First-principles data

compound; functional; remark; log10 of the reaction probability per collision (100 °C, high-pressure limit); log10 of the reaction probability per collision (200 °C, high-pressure limit); log10 of the reaction probability per collision (300 °C, high-pressure limit); log10 of the reaction probability per collision (400 °C, high-pressure limit)
homogeneous gas-phase silylation step MoF5 + SiHCl3 → Mo(SiCl3)F4 + HF; transition-state theory with Eckart tunneling on ωB97M-V//ωB97X-D3(BJ) (ωB97X-V for some structures); not checked against measurements; -27.3; -22.8; -19.9; -17.8